First-principles data

1. CrAlB3 (Cm), (010) face, film thickness 7.3 Å: DFT-PBEsol (remark: doubtful) specific surface energy 2.74 J/m²
2. rock-salt LiCl, (001) face, film thickness 12.7 Å: PBE+D3(BJ) electron affinity (EA) 0.46 eV
3. Ba2TiNbO6 (Cmmm), point defect N_O (next to 2 Ti), sublattice concentration 1/18: DFT-PBEsol substitution energy 3.37 eV
4. MgCdSSe (P3m1): PBEsol+D3(BJ) computed largest gap near EF 1.764 eV, computed E_gap (HOMO-LUMO) 1.764 eV
5. CoGa3 (P42/mnm), (100) face, film thickness 12.5 Å: DFT (LDA) (remark: doubtful: it includes the strain energy of another functional's geometry) specific surface energy 1.83 J/m²
6. HfTiSi2 (Pmc21), (010) face, film thickness 10.3 Å: r2SCAN+D3(BJ)-ATM+SOC work function φ 3.98 eV
7. ScTaO4 (Cmmm), neutral O vacancy (next to 1 Sc and 2 Ta), under -1.6% of biaxial strain in the (001) plane ({001} on the underlying tetragonal axes), 24-atom cell, from the pure elements: DFT-PBE (remark: doubtful: it includes the strain energy of another functional's geometry) E_f 6.27 eV
8. W5Mo2 (C2/m), (001) surface, 10.5 Å film: EAM (force field) specific surface energy 2.71 J/m²